First-principles data

transition-state theory on ωB97M-V//r²SCAN+rVV10 run on a-Al2O3 with an OH site density of 7.2 sites/nm², reaction C4H7O2* + H* → C3H8 + CO2* at a full inhibitor layer of butanoic acid (bound by nPrCOOH + OH* → C4H7O2* + H2O; 4.5 per nm²), supercell area of 1.11 nm² (remark: r2SCAN+rVV10 missed its lab check on layers' densities and losses; one patch of a glass that a learned potential made; the slab has a lower form; with estimated vibrations) finished: log10 of the rate constant of the forward reaction in s⁻¹ (250 °C) = -13.6